Computed values

## S at the Σ7 (21-30)[0001] STGB in hcp Ru, 1.64 solute atoms per nm²
DFT-r2SCAN results
remark: this method missed its lab check
impurity segregation energy at its preferred segregation site, relative to its preferred site in bulk ruthenium (negative if bound): -2.45 eV